Compound  Space group  System  Method  Effective mass of electrons [m₀]
LaTaN2O  Fmmm, no. 69  +3% [100] uniaxial strain  DFT (r2SCAN)  0.38
Ga3Al2P4As  R3m, no. 160  in the In3Al2P4As lattice  LAK  0.11